Compound; Symmetry; Case; Theory; Result
rhombohedral PtCu4Al2; R3m, #160; uniaxial strain ε = -0.8% along [0001]; PET-OMAD-S (machine-learned potential); "strain-induced change in total energy 0.472 meV/atom; applied uniaxial stress (σ > 0 for tension) -1.456 GPa"
alpha-quartz SiO2; P3121; -1% biaxial strain in the (0001) plane; non-SCC DFTB (tight binding); "strain-induced change in total energy 0.603 meV/atom; average in-plane stress (tensile positive) -0.787 GPa"